Computed values

amorphous Ga-Zn mixed oxide with a molar Ga-to-Zn ratio of 1:5, Zn atom (bonded to 4 O at 1.94 to 2.19 Å), undefected host, quenched structure no. 1 | DFT (r2SCAN) (remark: such values missed their lab check; a learned potential made the glass) | nuclear quadrupole coupling constant C_Q of ⁶⁷Zn 23.0 MHz | electric field gradient asymmetry parameter 0.23
Al-Sb bond breaking by acid hydrolysis (H3O⁺, aqueous) in the Al(OH)2(H2O)-SbH2 cluster model of AlSb, hydrolysis in 1 M etchant with 3 extra explicit solvent waters | ωB97M-V/SMD//B3LYP-D4 (remark: this method missed its lab check; includes the metal's uptake of water; the metal may hold too few waters) | relative Gibbs energy of the pre-reactive complex (25 °C, separated reactants as zero) -9.8 kJ mol⁻¹ | Gibbs energy of the first transition state relative to the separated reactants (Al-Sb breaks, 25 °C) 24.9 kJ/mol | Gibbs energy of the intermediate relative to the separated reactants (with the bond broken and no new group other than water on the metal, 25 °C) 9.3 kJ/mol | ΔG of the product complex vs. separated reactants (25 °C) -76.9 kJ mol⁻¹
Ru(0001) with adsorbed cyclo-C(CHCH3)CHCHCHCH | rev-vdW-DF2 (remark: this method missed its lab check) | energy of adsorption (negative = exothermic) -3.75 eV | E_form using CH4 gas and H2 gas as references 4.52 eV
O vacancy in the vicinity of the a-InGaZnO4/a-HfO2 interface, interface 2, depth 2.0 Å into a-InGaZnO4, CN(Ga) = 2, CN(In) = 1, CN(Zn) = 1 | hybrid DFT (HSE06) (remark: one site in one model) | net spin polarization N↑ − N↓ in charge state +2 0.00 μ_B | nearest Ga–Ga spacing across the vacancy for q = +2 3.37 Å
beta-gallium oxide, interstitial H (H_i), defect charge +1, concentration 1e20 cm⁻³, carrier-phonon scattering not included | PBEsol (partly with r2SCAN force constants) + T-matrix and Boltzmann transport (remark: the same calculation in r2SCAN missed its lab check on dopants that give free carriers; the defect's scattering is probably a little low; the longest shear waves are probably too slow; rough, as an atom is too loosely held to be harmonic) | average defect scattering rate of 1 THz phonons from the force-constant difference alone 0.15 ns⁻¹
amorphous indium gallium zinc oxide with an atomic ratio of In:Ga:Zn = 3:2:1, In atom (with a share of the trapped electrons; neighbours O at 2.10, 2.16, 2.22 and 2.31 Å; nearest metal In at 2.82 Å; 5.3 Å from the defect) at interstitial H (charge -1; as a hydroxyl; nearest metals In at 2.6 Å, In at 2.7 Å, In at 2.9 Å, In at 2.9 Å and Ga at 3.2 Å) | LAK ΔSCF on r2SCAN geometries (remark: not checked against measurements; a learned potential made the glass; it may ionize in a larger cell; metals trap two of the electrons, and in HSE06 such forms are almost never as stable as charge +1; without the cell's charged background, about 0.2 eV higher per unit of positive charge) | In 3d BE shift vs. mean In BE of the defect-free film -0.62 eV
the gas-phase reaction SiH3Br → SiHBr + H2 | ωB97M-V//PBE0-D3(BJ) (remark: not checked against measurements) | ΔH_rxn at 298 K 188.1 kJ mol⁻¹
NiAl (110) surface, bare before adsorption, with 4.3 × 10¹⁴ H atoms/cm² adsorbed, lateral cell area of 0.92 nm² | rev-vdW-DF2//r2SCAN+rVV10 (remark: r2SCAN+rVV10 missed its lab check on level shifts) | WF 4.69 eV | work function change relative to the unmodified surface -0.20 eV
gallium nitride [#186], substitutional O solute on the N site at the (0001) deformation fault (I2), q = +1 | PBEsol on r2SCAN geometries (remark: not checked against measurements) | dopant segregation energy at the site closest to the fault plane, taken from the side of the polar fault with the lower dopant energy, negative values meaning segregation is favored 0.084 eV | dopant segregation energy at the most favorable site near the fault, taken from the side of the polar fault with the lower dopant energy, negative values meaning segregation is favored 0.007 eV
intermediate INT1 of aqueous-phase Si–N bond scission by OH⁻ in the Si3N4 model cluster Si(NH2)2F-NH2, 3 further explicit waters, etchant at 1 mol/L, associative path; at this point: adduct | ωB97M-V/SMD//B3LYP-D4 | WBI(Si–N_leaving) 0.69 | IAO charge on the central Si atom 1.79 e | IAO charge on the leaving N -1.00 e | Wiberg bond order (WBO) of the new silicon–oxygen bond 0.52
an interstitial O2 molecule in amorphous In-Ga-Zn oxide (In:Ga:Zn = 2:1:1), at a site beside a void where it rests at charge 0 as a triplet O2 molecule, with O bonded to no metal, and O bonded to Zn at 2.49 Å | DFT (r2SCAN) (remark: a learned potential made the glass; not checked against measurements, and a related check on crystals missed; one site in one model) | transition level (0/-2) below Ec 0.20 eV | acceptor level (0/-1) below Ec 0.36 eV | double acceptor level (-1/-2) below Ec 0.03 eV
InGaZnO4 with an amorphous structure, O atom (bonded to 2 Ga and 1 Zn at 1.82 to 1.91 Å), undefected host, quenched structure no. 8 | r2SCAN with semicore states (remark: such values missed their lab check; a learned potential made the glass) | oxygen-17 quadrupolar coupling C_Q 5.14 MHz
CH2CHCH(CH2)O(ads) → CH2CHCHCH2(ads) + O(ads) on the Mo(110) surface | r2SCAN+rVV10//rev-vdW-DF2 (remark: not checked against measurements) | reaction energy at infinite separation of the adsorbed species -1.98 eV
β-ZrF4(100), reaction Zr* + 4 F* + CH3OH(g) → Zr vacancy + ZrF3(OCH3)(g) + HF(g) at a top Zr atom (originally bonded to 6 F), 1.54 nm² cell | ωB97M-V//r2SCAN+rVV10 (remark: r2SCAN+rVV10 missed its lab check on which materials etch) | overall reaction energy, normalized per atom removed 3.84 eV
α-cristobalite SiO2(101) with 4.9 single silanols per nm², Al atom (in AlCl3; bonded to 3 Cl, and to O of the surface; one of 2 alike) of reacted Al2Cl6 (split into 2 × AlCl3 (on O)), coverage 0.61 per nm² | HSE06 ΔSCF on r2SCAN+rVV10 geometries (remark: its lab check passed, but had no case like this; its calibration, in a metal, may not carry over; other products may be lower) | BE(Al 2p3/2) relative to E_vac of the surface prior to adsorption (single-line experimental calibration) 80.74 eV
slab model of the antipolar orthorhombic Pbca HfO2 (010) surface (free-standing, 6 cation layers), indexing cell 10.0 Å × 5.2 Å × 5.0 Å, H2O uptake of 5 per 50 Å² per side | r2SCAN on r2SCAN+rVV10 geometries (remark: not checked against measurements; some molecules are loosely bound and turn easily; sensitive to the arrangement of H) | vacuum-level difference ΔE_vac between the two sides (absolute value) 0.00 eV